First-principles data

Q: What does CCSD(T)//ωB97X-D3(BJ) give for the gas-phase ion-pair formation e⁻ + InH2(NMe2) → InH2⁺ + NMe2⁻ + e⁻ (remark: not checked against measurements)?
A: The thermochemical threshold energy at 0 K is 8.98 eV.

Q: What does harmonic transition-state theory on RPBE//rev-vdW-DF2 give for conversion of the ring species cyclo[CH₂CH₂CH₂CH₂CH₂]* to cyclo[CH₂CH₂CH₂CH₂CH]* with release of H* onto Ru(0001) (remark: the reactant is unbound in this method, so this means little)?
A: The log10 of the forward rate constant in s⁻¹ (200 °C) is 5.0, the log10 of the forward rate constant in s⁻¹ (300 °C) is 6.3 and the log10 of the forward rate constant in s⁻¹ (400 °C) is 7.3.

Task: estimate the r²SCAN+rVV10 result for pyrrole adsorbed on amorphous SiO2 with 4.1 OH per nm² (coverage 0.69 per nm², intact) (remark: this method missed its lab check; one small patch, and a learned potential made the glass; the surface is metastable, as it has a lower form).
Answer: adsorption energy (negative if bound) -0.77 eV

Q: What does HSE06 on r²SCAN geometries give for an In atom (neighbours O at 2.04, 2.07, 2.15 and 2.16 Å; nearest metal Ga at 3.10 Å; 2.19 Å from the defect) at an O vacancy (charge +1; the missing O was bonded to 2 In and 1 Ga; nearest metals In at 2.0 Å, In at 2.2 Å, Ga at 2.8 Å, Zn at 3.8 Å and Zn at 4.0 Å) in low-density amorphous InGaZnO₄ (5.53 g/cm³) (remark: not checked against measurements; a learned potential made the glass; this method's Ga and In couplings were 30 to 70% too small in two measured radicals; the isotropic part lacks core polarization; this form is never the stable one in HSE06)?
A: The isotropic ¹¹⁵In hyperfine coupling is 696 MHz, the principal ¹¹⁵In hyperfine value (smallest in size) is 655 MHz, the principal ¹¹⁵In hyperfine value (middle in size) is 662 MHz and the principal ¹¹⁵In hyperfine value (largest in size) is 773 MHz.

Q: What does PBE0-D3(BJ)//ωB97X-D3(BJ) give for the reaction MnBr(CO)(g) + e⁻ → MnBr(g) + CO⁺(g) + 2e⁻ (remark: not checked against measurements)?
A: The thermochemical threshold energy at 0 K is 14.72 eV.

Task: estimate the PBE0-D3(BJ)//ωB97X-D3(BJ) result for the gas-phase dissociative electron attachment e⁻ + GeMe3(NSi2H6) → GeMe2(NSi2H6) + CH3⁻ (remark: not checked against measurements).
Answer: thermochemical threshold energy at 0 K 3.40 eV

Task: estimate the LAK on r²SCAN geometries result for an In atom (bonded to 5 O; 3.87 Å from the defect) at an O vacancy holding one H (charge +1; as H on metal; the missing O was bonded to 2 In, 1 Ga and 1 Zn; nearest metals Ga at 1.7 Å, In at 2.1 Å, In at 2.6 Å, Zn at 2.6 Å and Ga at 3.7 Å) in amorphous InGaZnO_x (In/Ga/Zn molar ratio 1/3/2) (remark: such values missed their lab check, which had only other elements; a learned potential made the glass).
Answer: quadrupole coupling C_Q of ¹¹⁵In -238 MHz

Task: estimate the CCSD(T)//ωB97X-D3(BJ) result for the gas-phase dissociation Te(vinyl)Cl → TeCl + C2H3 (remark: not checked against measurements).
Answer: bond dissociation energy at 0 K 2.60 eV

Q: What does HISS + transition-state theory with a kT/h prefactor give for regular Al–O bond near the interface between amorphous InGa₃Zn₂O₈ and amorphous Al₂O₃ on top of it (1.9 Å into the amorphous Al2O3 from interface 1, total charge 0, reaction: Al-O + H2 → Al-H + H-O) (remark: one path at one site in one model; not checked against measurements)?
A: The log10 of the zero-point-corrected forward rate per second (at 125 °C) is 2.4 and the log10 of the zero-point-corrected forward rate per second (at 400 °C) is 6.9.

Q: What does transition-state theory with Eckart tunneling on PBE0-D3(BJ)//ωB97X-D3(BJ) give for the gas-phase abstraction Sc(MeCp)3 + H → Sc(cyclo[C(CH2)CHCHCHCH])(MeCp)2 + H2 (remark: not checked against measurements)?
A: The log10 of the rate constant in cm³ molecule⁻¹ s⁻¹ (100 °C, high-pressure limit) is -12.7, the log10 of the rate constant in cm³ molecule⁻¹ s⁻¹ (200 °C, high-pressure limit) is -12.4, the log10 of the rate constant in cm³ molecule⁻¹ s⁻¹ (300 °C, high-pressure limit) is -12.1 and the log10 of the rate constant in cm³ molecule⁻¹ s⁻¹ (400 °C, high-pressure limit) is -11.9.

Q: What does CCSD(T)//ωB97X-D3(BJ) give for the gas-phase dissociative ionization e⁻ + InMe(NMe2) → In(NMe2)⁺ + CH3 + 2 e⁻ (remark: not checked against measurements)?
A: The thermochemical threshold energy at 0 K is 7.70 eV.

Q: What does r²SCAN+rVV10 give for HCl/a-HfO₂ (coverage 5.0 nm⁻², clean starting surface) (1.20 nm² cell) (remark: a rebuilt layer, which a real surface needn't reach; one patch of a glass that a learned potential made)?
A: The mean Bader charge before the modification (surface O bonded to 1 H of the added atoms) is -1.31 e, the mean Bader charge after the modification (surface O bonded to 1 H of the added atoms) is -1.32 e, the mean length of the intact back bonds to Hf before the modification (surface O bonded to 1 H of the added atoms) is 2.116 Å and the mean length of the intact back bonds to Hf after the modification (surface O bonded to 1 H of the added atoms) is 2.294 Å.